r2SCAN+rVV10 gives Bi<sub>3</sub>GeS<sub>6</sub> (space group Cmc2<sub>1</sub>) an electric field gradient V<sub>zz</sub> at Ge of -3.43 ×10²¹ V/m², an EFG asymmetry (Ge) of 0.45, a modulus of the germanium nuclear quadrupole coupling e²Qq/h of 16.3 MHz and a frequency of the uppermost Ge NQR line of 2.66 MHz. r2SCAN meta-GGA gives the yttrium hafnium sulfide YHf<sub>4</sub>S<sub>8</sub> (space group R-3m) an electric field gradient V<sub>zz</sub> at Y of -0.95 ×10²¹ V/m² and an EFG asymmetry (Y) of 0.00. r2SCAN meta-GGA gives Mg5Au4Ge (space group P4/mmm) an electric field gradient V<sub>zz</sub> at Ge of -3.40 ×10²¹ V/m², an EFG asymmetry (Ge) of 0.00, a modulus of the germanium nuclear quadrupole coupling e²Qq/h of 16.1 MHz and a frequency of the uppermost Ge NQR line of 2.69 MHz. r2SCAN meta-GGA gives the vanadium ruthenium phosphide VRuP (space group Pnma) an electric field gradient V<sub>zz</sub> at V of 3.02 ×10²¹ V/m², an EFG asymmetry (V) of 0.74, a modulus of the vanadium nuclear quadrupole coupling e²Qq/h of 3.80 MHz, a frequency of the uppermost V NQR line of 0.768 MHz, an electric field gradient V<sub>zz</sub> at Ru of -2.12 ×10²¹ V/m² and an EFG asymmetry (Ru) of 0.33. r2SCAN+rVV10 gives intermetallic AmCdBi<sub>2</sub> (space group I4/mmm) an electric field gradient V<sub>zz</sub> at Cd of -2.29 ×10²¹ V/m² and an EFG asymmetry (Cd) of 0.00. r2SCAN meta-GGA predicts that intermetallic Y<sub>4</sub>RhIr<sub>3</sub> (space group P4/mmm) has an electric field gradient V<sub>zz</sub> at Y of -1.48 ×10²¹ V/m², an EFG asymmetry (Y) of 0.42, an electric field gradient V<sub>zz</sub> at Rh of -1.76 ×10²¹ V/m² and an EFG asymmetry (Rh) of 0.00. r2SCAN meta-GGA gives CrCoIr2 (space group Amm2) an electric field gradient V<sub>zz</sub> at Co of 1.52 ×10²¹ V/m², an EFG asymmetry (Co) of 0.33, a modulus of the cobalt nuclear quadrupole coupling e²Qq/h of 15.4 MHz and a frequency of the uppermost Co NQR line of 3.27 MHz. r2SCAN+rVV10 gives the rubidium cerium selenide Rb<sub>2</sub>Ce<sub>2</sub>Se<sub>5</sub> (space group Cmce) an electric field gradient V<sub>zz</sub> at Rb of -4.09 ×10²¹ V/m², an EFG asymmetry (Rb) of 0.64, a modulus of the rubidium nuclear quadrupole coupling e²Qq/h of 13.2 MHz and a frequency of the uppermost Rb NQR line of 7.03 MHz. r2SCAN meta-GGA gives intermetallic Ti<sub>3</sub>TaFe (space group C2/m) an electric field gradient V<sub>zz</sub> at Ta of 7.90 ×10²¹ V/m², an EFG asymmetry (Ta) of 0.62, a modulus of the tantalum nuclear quadrupole coupling e²Qq/h of 605 MHz, a frequency of the uppermost Ta NQR line of 124 MHz, an electric field gradient V<sub>zz</sub> at Fe of 0.88 ×10²¹ V/m² and an EFG asymmetry (Fe) of 0.91. r2SCAN meta-GGA predicts that the cesium fluoride CsF<sub>4</sub> (space group P2<sub>1</sub>/c) has an electric field gradient V<sub>zz</sub> at Cs of 6.59 ×10²¹ V/m², an EFG asymmetry (Cs) of 0.11, a modulus of the cesium nuclear quadrupole coupling e²Qq/h of 0.546 MHz and a frequency of the uppermost Cs NQR line of 0.117 MHz. r2SCAN+rVV10 predicts that CsPbIBr<sub>2</sub> (space group P4/mbm) has an electric field gradient V<sub>zz</sub> at I of 29.2 ×10²¹ V/m², an EFG asymmetry (I) of 0.00, a modulus of the iodine nuclear quadrupole coupling e²Qq/h of 486 MHz, a frequency of the uppermost I NQR line of 146 MHz, an electric field gradient V<sub>zz</sub> at Br of 18.6 ×10²¹ V/m² and an EFG asymmetry (Br) of 0.08. r2SCAN meta-GGA predicts that intermetallic TiNi<sub>6</sub>Cu (space group P4/mmm) has an electric field gradient V<sub>zz</sub> at Ti of -1.39 ×10²¹ V/m², an EFG asymmetry (Ti) of 0.00, a modulus of the titanium nuclear quadrupole coupling e²Qq/h of 8.32 MHz, a frequency of the uppermost Ti NQR line of 1.78 MHz, an electric field gradient V<sub>zz</sub> at Cu of 0.45 ×10²¹ V/m² and an EFG asymmetry (Cu) of 0.00. r2SCAN+rVV10 predicts that Rb2ReI4Br2 (space group C2/m) has an electric field gradient V<sub>zz</sub> at Rb of 0.57 ×10²¹ V/m², an EFG asymmetry (Rb) of 0.33, a modulus of the rubidium nuclear quadrupole coupling e²Qq/h of 1.85 MHz, a frequency of the uppermost Rb NQR line of 0.939 MHz, an electric field gradient V<sub>zz</sub> at Re of -6.05 ×10²¹ V/m² and an EFG asymmetry (Re) of 0.34. r2SCAN+U predicts that CuMg(SO<sub>4</sub>)<sub>2</sub> (space group P2<sub>1</sub>/c) has an electric field gradient V<sub>zz</sub> at Cu of -16.5 ×10²¹ V/m², an EFG asymmetry (Cu) of 0.06, a modulus of the copper nuclear quadrupole coupling e²Qq/h of 87.8 MHz, a frequency of the uppermost Cu NQR line of 43.9 MHz, an electric field gradient V<sub>zz</sub> at Mg of -1.03 ×10²¹ V/m² and an EFG asymmetry (Mg) of 0.80. r2SCAN+U predicts that Ba2CaAg2CuF14 (space group C2/c) has an electric field gradient V<sub>zz</sub> at Ca of 2.58 ×10²¹ V/m², an EFG asymmetry (Ca) of 0.37, a modulus of the calcium nuclear quadrupole coupling e²Qq/h of 2.55 MHz, a frequency of the uppermost Ca NQR line of 0.539 MHz, an electric field gradient V<sub>zz</sub> at Cu of -21.0 ×10²¹ V/m² and an EFG asymmetry (Cu) of 0.42. r2SCAN+U predicts that CsCu2F5 (space group P21/c) has an electric field gradient V<sub>zz</sub> at Cs of 5.12 ×10²¹ V/m², an EFG asymmetry (Cs) of 0.63, a modulus of the cesium nuclear quadrupole coupling e²Qq/h of 0.424 MHz and a frequency of the uppermost Cs NQR line of 0.087 MHz. r2SCAN meta-GGA gives the calcium ruthenium rhodium boride Ca<sub>2</sub>Ru<sub>2</sub>Rh<sub>3</sub>B<sub>4</sub> (space group Fmmm) an electric field gradient V<sub>zz</sub> at Ca of -3.48 ×10²¹ V/m², an EFG asymmetry (Ca) of 0.66, a modulus of the calcium nuclear quadrupole coupling e²Qq/h of 3.43 MHz, a frequency of the uppermost Ca NQR line of 0.701 MHz, an electric field gradient V<sub>zz</sub> at Ru of 13.2 ×10²¹ V/m² and an EFG asymmetry (Ru) of 0.44. r2SCAN+rVV10 gives the potassium thallium tin selenide KTlSnSe<sub>2</sub> (space group C2/m) an electric field gradient V<sub>zz</sub> at Sn of -16.9 ×10²¹ V/m² and an EFG asymmetry (Sn) of 0.17. r2SCAN meta-GGA gives Li<sub>4</sub>AlSbO<sub>6</sub> (space group C2) an electric field gradient V<sub>zz</sub> at Al of 0.28 ×10²¹ V/m², an EFG asymmetry (Al) of 0.40, a modulus of the aluminum nuclear quadrupole coupling e²Qq/h of 0.989 MHz, a frequency of the uppermost Al NQR line of 0.288 MHz, an electric field gradient V<sub>zz</sub> at Sb of 2.91 ×10²¹ V/m² and an EFG asymmetry (Sb) of 0.72. r2SCAN meta-GGA predicts that K<sub>7</sub>Ta(SO<sub>4</sub>)<sub>6</sub> (space group R-3) has an electric field gradient V<sub>zz</sub> at Ta of -4.44 ×10²¹ V/m², an EFG asymmetry (Ta) of 0.00, a modulus of the tantalum nuclear quadrupole coupling e²Qq/h of 340 MHz, a frequency of the uppermost Ta NQR line of 72.9 MHz, an electric field gradient V<sub>zz</sub> at S of 6.26 ×10²¹ V/m² and an EFG asymmetry (S) of 0.09. r2SCAN meta-GGA predicts that Y7Ga3N2 (space group Cmmm) has an electric field gradient V<sub>zz</sub> at N of -1.63 ×10²¹ V/m², an EFG asymmetry (N) of 0.54, a modulus of the nitrogen nuclear quadrupole coupling e²Qq/h of 0.808 MHz and a frequency of the uppermost N NQR line of 0.716 MHz. r2SCAN meta-GGA predicts that intermetallic NbCoAl<sub>2</sub> (space group P4/mmm) has an electric field gradient V<sub>zz</sub> at Nb of 4.58 ×10²¹ V/m², an EFG asymmetry (Nb) of 0.00, a modulus of the niobium nuclear quadrupole coupling e²Qq/h of 35.4 MHz, a frequency of the uppermost Nb NQR line of 5.91 MHz, an electric field gradient V<sub>zz</sub> at Co of 2.83 ×10²¹ V/m² and an EFG asymmetry (Co) of 0.00. r2SCAN meta-GGA gives CsSb4F13 (space group I-4) an electric field gradient V<sub>zz</sub> at Cs of -11.3 ×10²¹ V/m², an EFG asymmetry (Cs) of 0.00, a modulus of the cesium nuclear quadrupole coupling e²Qq/h of 0.941 MHz, a frequency of the uppermost Cs NQR line of 0.202 MHz, an electric field gradient V<sub>zz</sub> at Sb of -37.4 ×10²¹ V/m² and an EFG asymmetry (Sb) of 0.13. r2SCAN meta-GGA gives Mg<sub>3</sub>H<sub>5</sub>F (space group P2/m) an electric field gradient V<sub>zz</sub> at F of -4.57 ×10²¹ V/m² and an EFG asymmetry (F) of 0.49. r2SCAN+rVV10 gives C9H12N4S2 (space group Fdd2) an electric field gradient V<sub>zz</sub> at S of 22.2 ×10²¹ V/m², an EFG asymmetry (S) of 0.51, a modulus of the sulfur nuclear quadrupole coupling e²Qq/h of 37.3 MHz and a frequency of the uppermost S NQR line of 19.5 MHz. r2SCAN meta-GGA gives intermetallic V<sub>2</sub>AuSn (space group I4/mmm) an electric field gradient V<sub>zz</sub> at V of -1.15 ×10²¹ V/m², an EFG asymmetry (V) of 0.00, a modulus of the vanadium nuclear quadrupole coupling e²Qq/h of 1.45 MHz, a frequency of the uppermost V NQR line of 0.311 MHz, an electric field gradient V<sub>zz</sub> at Sn of -15.1 ×10²¹ V/m² and an EFG asymmetry (Sn) of 0.00. r2SCAN+U predicts that the copper zinc nickel fluoride CuZnNiF<sub>6</sub> (space group P4<sub>2</sub>nm) has an electric field gradient V<sub>zz</sub> at Cu of 30.8 ×10²¹ V/m², an EFG asymmetry (Cu) of 0.21, a modulus of the copper nuclear quadrupole coupling e²Qq/h of 164 MHz, a frequency of the uppermost Cu NQR line of 82.6 MHz, an electric field gradient V<sub>zz</sub> at Zn of -3.26 ×10²¹ V/m² and an EFG asymmetry (Zn) of 0.85. r2SCAN meta-GGA gives the strontium copper germanide SrCu<sub>2</sub>Ge<sub>2</sub> (space group I4/mmm) an electric field gradient V<sub>zz</sub> at Sr of 0.68 ×10²¹ V/m², an EFG asymmetry (Sr) of 0.00, a modulus of the strontium nuclear quadrupole coupling e²Qq/h of 5.02 MHz, a frequency of the uppermost Sr NQR line of 0.836 MHz, an electric field gradient V<sub>zz</sub> at Cu of 0.00 ×10²¹ V/m² and an electric field gradient V<sub>zz</sub> at Ge of 7.35 ×10²¹ V/m². r2SCAN+rVV10 predicts that Rb2ZrBi2 (space group Ibam) has an electric field gradient V<sub>zz</sub> at Rb of -1.53 ×10²¹ V/m², an EFG asymmetry (Rb) of 0.77, a modulus of the rubidium nuclear quadrupole coupling e²Qq/h of 4.94 MHz, a frequency of the uppermost Rb NQR line of 2.70 MHz, an electric field gradient V<sub>zz</sub> at Zr of -6.54 ×10²¹ V/m² and an EFG asymmetry (Zr) of 0.03. r2SCAN+rVV10 predicts that C13H12ClNO3S (space group P-1) has an electric field gradient V<sub>zz</sub> at N of -9.36 ×10²¹ V/m², an EFG asymmetry (N) of 0.38, a modulus of the nitrogen nuclear quadrupole coupling e²Qq/h of 4.63 MHz, a frequency of the uppermost N NQR line of 3.91 MHz, an electric field gradient V<sub>zz</sub> at S of 4.52 ×10²¹ V/m² and an EFG asymmetry (S) of 0.22. r2SCAN meta-GGA predicts that the ruthenium indium silicide Ru<sub>5</sub>InSi<sub>4</sub> (space group P4/mmm) has an electric field gradient V<sub>zz</sub> at In of -2.45 ×10²¹ V/m², an EFG asymmetry (In) of 0.00, a modulus of the indium nuclear quadrupole coupling e²Qq/h of 45.8 MHz and a frequency of the uppermost In NQR line of 7.63 MHz. r2SCAN meta-GGA predicts that intermetallic Gd<sub>2</sub>Cu<sub>2</sub>Tl (space group Cmmm) has an electric field gradient V<sub>zz</sub> at Gd of -1.51 ×10²¹ V/m², an EFG asymmetry (Gd) of 0.18, a modulus of the gadolinium nuclear quadrupole coupling e²Qq/h of 46.4 MHz, a frequency of the uppermost Gd NQR line of 23.3 MHz, an electric field gradient V<sub>zz</sub> at Cu of 5.77 ×10²¹ V/m² and an EFG asymmetry (Cu) of 0.26.